{"compound": "ordered Ta1.5Nb1.5Ga", "space_group": "Pmm2", "method": "GGA-PBEsol", "E_f [eV/atom]": -0.16}
{"compound": "BiAl3O6", "space_group": "Cm", "method": "GGA-PBEsol", "E_f [eV/atom]": -2.41}
{"compound": "RhNi3Al4", "space_group": "P4/mmm", "method": "SevenNet-0 (machine-learned potential)", "E_f [eV/atom]": -0.78}
{"compound": "TaNb2N3", "space_group": "Cm", "method": "GGA-PBE", "remark": "doubtful", "E_f [eV/atom]": -1.11}
{"compound": "Hf2MoS3Te3", "space_group": "Cm", "method": "vdW-DF", "E_f [eV/atom]": -1.02}
{"compound": "Ru4Fe2AlB2", "space_group": "P4/mmm", "method": "GGA-PBE", "E_f [eV/atom]": -0.28}
{"compound": "Gd2Pt6Al2P", "space_group": "Amm2", "method": "PBE+U", "E_f [eV/atom]": -1.06}
{"compound": "V2PtNiSi2", "space_group": "R3m", "method": "DFT-LDA", "remark": "doubtful: it includes the strain energy of another functional's geometry", "E_f [eV/atom]": -0.39}
{"compound": "IrCoSi2", "space_group": "P21", "method": "MACE-MPA-0 (machine-learned potential)", "E_f [eV/atom]": -0.60}
{"compound": "ordered TiSi0.5Ge0.5", "space_group": "Pmma", "method": "SCAN", "E_f [eV/atom]": -0.44}
{"compound": "Nb2GeO6", "space_group": "P-3m1", "method": "SevenNet-0 (machine-learned potential)", "E_f [eV/atom]": -2.07}
{"compound": "PbSn2O3", "space_group": "P4/nmm", "method": "DFT-LDA", "remark": "doubtful: it includes the strain energy of another functional's geometry", "E_f [eV/atom]": -1.44}
{"compound": "ordered Mo0.5W0.5S1.5Te0.5", "space_group": "P3m1", "method": "PBE+D3(BJ)", "E_f [eV/atom]": -0.72}
{"compound": "wurtzite InAs", "method": "revPBE", "E_f [eV/atom]": -0.27, "observed": "InAs (F-43m): formation enthalpy -58.6 kJ/mol, or -0.304 eV/atom (298 K)"}
{"compound": "Co3Ni5Ge2Si2", "space_group": "P3m1", "method": "GGA-PBE", "remark": "doubtful: it includes the strain energy of another functional's geometry", "E_f [eV/atom]": -0.29}
{"compound": "Ti3Ta2Pt4Cu", "space_group": "P4mm", "method": "GGA-PBEsol", "E_f [eV/atom]": -0.65}